Calculated properties

[DFT (r2SCAN)] wurtzite GaN (P63mc), As on N's site next to interstitial H, charge +1, Cs symmetry: length of the H–N bond at the defect center in a supercell of 72 lattice sites with single-k-point sampling = 1.032 Å, total magnetic moment (spin contribution) = 0 μB